We ran rVV10 on Al<sub>Sb</sub> in tetradymite-type Sb<sub>2</sub>SeTe<sub>2</sub> (on 1 of 14 sublattice sites) and found that its ΔE<sub>sub</sub> is -0.65 eV.
When S<sub>O</sub> (site 12 of 13) in V<sub>3</sub>Ta<sub>3</sub>O<sub>13</sub> [Cm] (on 1 of 26 sublattice sites) is calculated with r²SCAN, the ΔE<sub>sub</sub> is 4.70 eV.
We ran r2SCAN+rVV10 on Zn<sub>Ge</sub> (site 2 of 2) in Co<sub>2</sub>GeSi [R3] (on 1 of 8 sublattice sites) (remark: doubtful: it includes the strain energy of another functional's geometry) and found that its ΔE<sub>sub</sub> is -0.20 eV.
When Ag<sub>Ge</sub> in Y<sub>5</sub>Ge<sub>3</sub> [P6<sub>3</sub>/mcm] (on 1 of 12 sublattice sites) is calculated with r2SCAN+SOC (remark: doubtful: it includes the strain energy of another functional's geometry), the ΔE<sub>sub</sub> is 2.37 eV.
We ran GGA-PBEsol on Rh<sub>Ga</sub> in hexagonal GaYO<sub>3</sub> [P6<sub>3</sub>cm] (on 1 of 6 sublattice sites) and found that its ΔE<sub>sub</sub> is 4.74 eV.
When B<sub>P</sub> (next to 2 Sc and 4 Zr) in ZrScP<sub>2</sub> [P4/mmm] (on 1 of 16 sublattice sites) is calculated with r²SCAN, the ΔE<sub>sub</sub> is 1.98 eV.
When Ge<sub>P</sub> in Al<sub>2</sub>Ga<sub>4</sub>PAs<sub>5</sub> [R3] (on 1 of 4 sublattice sites) is calculated with vdW-DF3-opt1 (remark: doubtful: it includes the strain energy of another functional's geometry), the ΔE<sub>sub</sub> is 1.25 eV.
We ran GGA-PBEsol on Ta<sub>Nb</sub> in Co<sub>4</sub>RuNb [F-43m] (on 1 of 4 sublattice sites) and found that its ΔE<sub>sub</sub> is -0.19 eV.